DFT results

bilayer of GaSe-type Ga2SSe (Se-Ga-Ga-S from the bottom) on HfS2 in AbC AbbA stacking, stacking sequence read from the bottom up, capital letters denote anions, lattice-matched by strain by optB86b-vdW (remark: not checked against measurements) -> ΔV (top vacuum − bottom vacuum) -196.7 mV, interlayer C-mode frequency (rigid-layer approximation) 15.4 cm^-1, rigid-layer breathing mode frequency 29.5 cm^-1
a bilayer of SnSSe (S-Sn-Se from the bottom) on SnSSe (Se-Sn-S from the bottom) in AcB CaB stacking, sites lettered from the bottom, anions in capitals by rev-vdW-DF2 (remark: not checked against measurements) -> ΔV (top vacuum − bottom vacuum) -37.5 mV, interlayer C-mode frequency (rigid-layer approximation) 19.7 cm^-1, rigid-layer breathing mode frequency 29.5 cm^-1, interlayer electrostatic potential difference (top minus bottom, averaged over each layer's atoms) -40.4 mV
parallel bilayer of H-WTe2 on ZrS2 in AbC BcB stacking, stacking sequence read from the bottom up, capital letters denote anions, lattice-matched by strain by optB86b-vdW (remark: not checked against measurements; rough, as the gap is nearly or fully closed) -> ΔV (top vacuum − bottom vacuum) 568.3 mV, interlayer C-mode frequency (rigid-layer approximation) 14.3 cm^-1, rigid-layer breathing mode frequency 32.7 cm^-1
bilayer of PtSSe (Se-Pt-S from the bottom) on H-MoTe2 in AbA CbA stacking, stacking sequence read from the bottom up, capital letters denote anions, lattice-matched by strain by HSE06-D3(BJ) on r²SCAN+rVV10 geometries (remark: not checked against measurements) -> ΔV (top vacuum − bottom vacuum) -873.8 mV
bilayer of WSiGeN4 (N-Ge-N-W-N-Si-N from the bottom) on WSi2N4 in AbBcBbA CbBaBbC stacking, stacking sequence read from the bottom up, capital letters denote anions, lattice-matched by strain by HSE06-D3(BJ) on r²SCAN+rVV10 geometries (remark: not checked against measurements) -> ΔV (top vacuum − bottom vacuum) 546.7 mV
antiparallel bilayer made of MgBr2 lying on ZrSe2, stacked midway between the AbC AcB and AbC BaC configurations, stacking sequence read from the bottom up, capital letters denote anions, lattice-matched by strain by optB86b-vdW (remark: not checked against measurements) -> ΔV (top vacuum − bottom vacuum) 122.3 mV
boron phosphide stacked AbA Ca on WSSe whose S, W and Se planes run from the bottom up, stacking sequence read from the bottom up, capital letters denote anions, lattice-matched by strain by rev-vdW-DF2 (remark: not checked against measurements) -> ΔV (top vacuum − bottom vacuum) 844.5 mV, rigid-layer breathing mode frequency 49.9 cm^-1
bilayer of PtSSe (S-Pt-Se from the bottom) midway between AbC AcB and AbC BaC stacking, stacking sequence read from the bottom up, capital letters denote anions by optB86b-vdW (remark: not checked against measurements) -> ΔV (top vacuum − bottom vacuum) 1194.5 mV